First-principles data

OH-terminated amorphous SiO₂ (4.1 OH nm⁻²), reaction O-H* + HfCp(NMe2)3 → O-Hf(C5H5)(NMe2)2* + HNMe2 (HfCp(NMe2)3 = (cyclopentadienyl)tris(dimethylamido)hafnium) at a full inhibitor layer of acetic acid (bound by AcOH + OH* → C2H3O2* + H2O; 3.4 per nm²), less one molecule per cell,, cell footprint 1.45 nm²
functional: ωB97M-V//r2SCAN+rVV10
remark: not checked against measurements; from a constrained structure, not a true saddle; one patch of a glass that a learned potential made; the slab has a lower form
apparent barrier (transition state vs. separated reactants): -0.49 eV
Ea from the adsorbed state: 0.52 eV
inhibitor-induced shift in transition-state energy (inhibited minus uninhibited surface, each at its best site): 1.22 eV